r2SCAN run on Ti8TaWCo6 (I4/mmm) finished: formation energy from the elements = -0.19 eV per atom
PBEsol run on In4NAs3 (P-4m2, #115), neutral In monovacancy (next to 2 N), vs. pure elements, 32 atoms/cell finished: formation energy = 3.14 eV
SevenNet-0 (machine-learned potential) run on Sn6B3O9BrCl2 (R3, #146) finished: volume per atom = 19.3 Å^3/atom
HSE06+D3 run on Sb6S3Se2Te4 (Cm), sheet, 2 layers (remark: doubtful) finished: E_vac − E_CBM = 4.30 eV
optB88-vdW run on Nb2SnPb3 (Fdd2) (remark: doubtful: it includes the strain energy of another functional's geometry) finished: mixing energy relative to NbSn2 and NbPb2 in the Fddd structure = 7.357 meV/atom
OFR2 run on CaMg2Cu2 (I4/mmm, #139) finished: density of states within about 0.2 eV of the Fermi energy = 0.469 states/eV per atom
LDA+U run on SO3 (P21/c), B substituting for S, 1 in 8 finished: total spin magnetic moment of the cell = 3 Bohr magnetons, largest local magnetic moment (spin contribution) = 1.227 Bohr magnetons
r2SCAN run on AgZrPO5 (C2/c, #15), Ge replacing P, 1 of 4 replaced finished: total spin magnetic moment of the cell = 1 Bohr magnetons, largest local magnetic moment (spin contribution) = 0.389 Bohr magnetons
r2SCAN run on ordered Sc3As2Te0.5S0.5 (C2/m, #12) finished: volume per atom = 20.8 Å^3/atom
r2SCAN run on InGaNAs (R3m, #160) finished: lattice constant a = 3.737 Å, unit cell dimension c = 37.86 Å, volumetric mass density = 5.951 g cm⁻³, average nearest-neighbour interatomic distance = 2.195 Å, minimum distance between any two atoms = 1.956 Å
AM05 run on ScGe(101) slab (I4_1/amd, #141), 7.6-Å-thick slab finished: work function = 2.46 eV
PBEsol run on delta-WN (P-6m2, #187), As replacing N, 1 of 18 replaced (remark: doubtful) finished: substitution energy = 3.47 eV
PBEsol run on Ba3LaFe2O9 (P-3m1, #164), neutral La interstitial, 30-atom simulation cell finished: greatest distance moved by any host atom = 1.345 Å
r2SCAN run on Pt6Pd5Ga(001) slab (Immm, #71), 5.8-Å-thick slab finished: work function = 5.29 eV
PBEsol run on Rb2TcCl2Br4(101) slab (I4/mmm, #139), 11.7-Å-thick slab finished: density of states within about 0.2 eV of the Fermi energy = 1.351 states/eV per atom
HSE12 run on α-GeTe finished: calculated widest DOS gap near the Fermi level E_F = 1.036 eV, calculated energy of the lowest unoccupied state relative to the highest occupied state = 1.036 eV; vs measured: optical gap 0.8 eV (crystalline, approximate absorption edge, probably Burstein-shifted above the true gap)
PBEsol run on L12 CoPt3, Al replacing Co, 1 of 8 replaced finished: substitution energy = -2.34 eV
PBEsol run on BaZrF6 (Cmme), (110) surface, 6.3 Å film finished: γ_surf = 0.30 J/m²
SG4 run on Ti8Ta6Al(10-11) slab (R-3, #148), 11.8-Å-thick slab finished: density of states within about 0.2 eV of the Fermi energy = 1.252 states/eV per atom
HSE12 run on V2SeS3H2 (Pm, #6) finished: calculated band gap = 1.67 eV
r2SCAN+D3(BJ)-ATM run on 1T-PtS2 (P-3m1, #164), Sb replacing S, 1 of 18 replaced (remark: doubtful) finished: total spin magnetic moment of the cell = 0.407 Bohr magnetons, largest local magnetic moment (spin contribution) = 0.052 Bohr magnetons
PBEsol run on HfV6Ge6(10-11) slab (P6/mmm, #191), 3.9-Å-thick slab finished: γ_surf = 1.89 J/m²
r2SCAN run on TbNi4Au (F-43m) finished: density of states within about 0.4 eV of the Fermi energy = 1.175 states/eV per atom, spin polarization ratio near the Fermi energy = -49.35 %, largest local magnetic moment (spin contribution) = 5.906 Bohr magnetons
PBEsol run on Mo4GaSe8 (I-4m2, #119), Te replacing Se (3-fold site), 1 of 16 replaced (remark: doubtful: the cells may differ in a second way, such as a distortion that only some of them made, so their differences needn't come from the stated change) finished: density of states within about 0.4 eV of the Fermi energy = 0.455 states/eV per atom, spin polarization ratio near the Fermi energy = -8.08 %, total spin magnetic moment of the cell = 1.609 Bohr magnetons, largest local magnetic moment (spin contribution) = 0.166 Bohr magnetons